Computed values

formula  system  functional  remark  result
a-InGaZnO (In:Ga:Zn = 1:1:2)  Zn atom (bonded to 5 O at 1.96 to 2.32 Å), melt-quench model no. 4, without defects  r2SCAN  such values missed their lab check; a learned potential made the glass  ⁶⁷Zn quadrupolar coupling constant C_Q -8.1 MHz; electric field gradient asymmetry parameter 0.58
a-InGaZnO (In:Ga:Zn = 2:1:3)  Zn atom (bonded to 4 O; to 3 O without the defect; 3.04 Å from the defect) at an O vacancy (charge 0; the missing O was bonded to 2 In, 1 Ga and 1 Zn; nearest metals In at 1.9 Å, In at 2.2 Å, Ga at 2.4 Å, Zn at 3.0 Å and Zn at 3.4 Å)  HSE06 on r2SCAN geometries  such values missed their lab check; a learned potential made the glass; includes a lasting rearrangement of the glass  ⁶⁷Zn quadrupolar coupling constant C_Q -29.7 MHz
amorphous InGaZnO₄  Zn atom (bonded to 3 O; 3.86 Å from the defect) at an O vacancy holding one H (charge -1; as H on metal; the missing O was bonded to 3 In and 1 Zn; nearest metals Zn at 1.6 Å, In at 1.9 Å, In at 2.4 Å, In at 2.4 Å and Ga at 3.5 Å)  LAK on r2SCAN geometries  such values missed their lab check; a learned potential made the glass; metals trap two of the electrons, and in HSE06 such forms are almost never as stable as charge +1  ⁶⁷Zn quadrupolar coupling constant C_Q 50.3 MHz
a-InGaZnO (In:Ga:Zn = 1:3:2)  Zn atom (bonded to 5 O at 2.00 to 2.31 Å), melt-quench model no. 1, without defects  r2SCAN  such values missed their lab check; a learned potential made the glass; the sign means little, as η is near 1  ⁶⁷Zn quadrupolar coupling constant C_Q -19.2 MHz; electric field gradient asymmetry parameter 0.91
a-Ga-Zn-O (cation ratio Ga:Zn = 1:5)  Zn atom (bonded to 4 O; to 5 O without the defect; 2.69 Å from the defect) at an O vacancy holding one H (charge -1; as H on metal; the missing O was bonded to 4 Zn; nearest metals Zn at 1.8 Å, Zn at 1.8 Å, Zn at 2.2 Å, Zn at 2.7 Å and Zn at 3.3 Å)  r2SCAN  such values missed their lab check; a learned potential made the glass; metals trap two of the electrons, and in HSE06 such forms are almost never as stable as charge +1  ⁶⁷Zn quadrupolar coupling constant C_Q 17.2 MHz; electric field gradient asymmetry parameter 0.69
a-InGaZnO (In:Ga:Zn = 4:2:3)  Zn atom (bonded to 4 O; 3.21 Å from the defect) at an O vacancy holding one H (charge +1; as H on metal; the missing O was bonded to 3 In and 1 Zn; nearest metals In at 1.9 Å, Zn at 2.0 Å, In at 2.5 Å, In at 3.1 Å and Zn at 3.5 Å)  HSE06 on r2SCAN geometries  such values missed their lab check; a learned potential made the glass  ⁶⁷Zn quadrupolar coupling constant C_Q 14.8 MHz
amorphous In-Zn oxide (In:Zn = 1:3)  Zn atom (bonded to 4 O at 1.95 to 2.08 Å), defect-free, quenched sample 2  LAK on r2SCAN geometries  such values missed their lab check; a learned potential made the glass  ⁶⁷Zn quadrupolar coupling constant C_Q 15.9 MHz
a-In-Zn-O (cation ratio In:Zn = 1:5)  Zn atom (bonded to 4 O; 2.57 Å from the defect) at interstitial H (charge -1; as a hydroxyl; nearest metals In at 2.3 Å, Zn at 2.4 Å, Zn at 2.5 Å, Zn at 2.5 Å and Zn at 2.6 Å)  LAK on r2SCAN geometries  such values missed their lab check; a learned potential made the glass; metals trap two of the electrons, and in HSE06 such forms are almost never as stable as charge +1  ⁶⁷Zn quadrupolar coupling constant C_Q -20.9 MHz
amorphous In-Ga-Zn oxide (In:Ga:Zn = 2:1:2)  Zn atom (bonded to 4 O; 2.88 Å from the defect) at an O vacancy holding two H (charge 0; as two H on metals; the missing O was bonded to 1 In, 1 Ga and 2 Zn; nearest metals Zn at 2.0 Å, Zn at 2.0 Å, Ga at 2.5 Å, In at 2.8 Å and Zn at 3.1 Å)  r2SCAN  such values missed their lab check; a learned potential made the glass; includes a lasting rearrangement of the glass  ⁶⁷Zn quadrupolar coupling constant C_Q 8.3 MHz; electric field gradient asymmetry parameter 0.54
amorphous In-Ga-Zn oxide (In:Ga:Zn = 1:1:4)  Zn atom (bonded to 4 O at 1.91 to 2.00 Å), defect-free, quenched sample 2  r2SCAN  such values missed their lab check; a learned potential made the glass  ⁶⁷Zn quadrupolar coupling constant C_Q -19.5 MHz; electric field gradient asymmetry parameter 0.56
a-InGaZnO (In:Ga:Zn = 1:2:1)  Zn atom (bonded to 5 O; 3.29 Å from the defect) at an O vacancy holding two H (charge 0; as two H on metals; the missing O was bonded to 1 In, 2 Ga and 1 Zn; nearest metals Ga at 1.8 Å, Ga at 2.1 Å, In at 2.1 Å, Zn at 2.6 Å and Zn at 3.6 Å)  LAK on r2SCAN geometries  such values missed their lab check; a learned potential made the glass  ⁶⁷Zn quadrupolar coupling constant C_Q -18.0 MHz
a-InGaZnO (In:Ga:Zn = 2:1:1)  Zn atom (bonded to 4 O at 1.95 to 2.03 Å), melt-quench model no. 4, without defects  HSE06 on r2SCAN geometries  such values missed their lab check; a learned potential made the glass  ⁶⁷Zn quadrupolar coupling constant C_Q -19.9 MHz
amorphous In-Ga-Zn oxide (In:Ga:Zn = 5:1:6)  Zn atom (bonded to 4 O at 1.93 to 2.11 Å), defect-free, quenched sample 2  r2SCAN with semicore states  such values missed their lab check; a learned potential made the glass  ⁶⁷Zn quadrupolar coupling constant C_Q -22.8 MHz
a-Ga-Zn-O (cation ratio Ga:Zn = 1:2)  Zn atom (bonded to 4 O at 1.89 to 2.09 Å), melt-quench model no. 2, without defects  r2SCAN with semicore states  such values missed their lab check; a learned potential made the glass  ⁶⁷Zn quadrupolar coupling constant C_Q -26.1 MHz
amorphous In-Ga-Zn oxide (In:Ga:Zn = 1:3:6)  Zn atom (bonded to 3 O; to 4 O without the defect; 2.01 Å from the defect) at an O vacancy (charge 0; the missing O was bonded to 1 Ga and 3 Zn; nearest metals Zn at 1.4 Å, Zn at 1.6 Å, Zn at 2.0 Å, Ga at 2.5 Å and Zn at 2.9 Å)  LAK on r2SCAN geometries  such values missed their lab check; a learned potential made the glass  ⁶⁷Zn quadrupolar coupling constant C_Q -10.7 MHz
a-InGaZnO (In:Ga:Zn = 3:1:1)  Zn atom (bonded to 4 O; 3.30 Å from the defect) at an O vacancy (charge +2; the missing O was bonded to 1 In and 3 Zn; nearest metals Zn at 2.2 Å, Zn at 2.6 Å, In at 2.7 Å, Zn at 2.7 Å and Zn at 3.3 Å)  LAK on r2SCAN geometries  such values missed their lab check; a learned potential made the glass  ⁶⁷Zn quadrupolar coupling constant C_Q -16.3 MHz